We ran HSE06+D3(BJ)//r2SCAN+rVV10 on ZnO(101̄0)-supported Mn_4 (clean surface, wurtzite phase) (minimum-energy configuration found, non-reacted with the surface) (remark: the same calculation in r2SCAN+rVV10 missed its lab check; the intact adatom is only metastable; rests on an intact structure that is metastable against reacting with the surface; the program warned about an electronic state) and found that its binding energy per atom against isolated adatoms (positive if bound) is 0.20 eV.